Calculated properties

| crystal | space group | method | remark | result |
|---|---|---|---|---|
| AgPd3O6 | Cmmm | r2SCAN | - | largest atomic moment 0.31 μB; magnetisation 0.08 T; size of the spin polarisation at Fermi level 18 %; lead of parallel spins over the best other order 8.4 meV per magnetic atom |
| HfFe | Fd-3m | r2SCAN | - | largest atomic moment 2.50 μB; magnetisation 0.50 T; size of the spin polarisation at Fermi level 18 %; lead of parallel spins over the best other order 183 meV per magnetic atom |
| MnAs2O4 | C2 | r²SCAN+U | - | largest atomic moment 4.07 μB; magnetisation 0.00 T; lead of parallel spins over the best other order -50 meV per magnetic atom |
| Pd5Cd | C2/m | r2SCAN | the magnetic order is undecided | largest atomic moment 0.22 μB; magnetisation 0.09 T; size of the spin polarisation at Fermi level 41 %; lead of parallel spins over the best other order 1 meV per magnetic atom |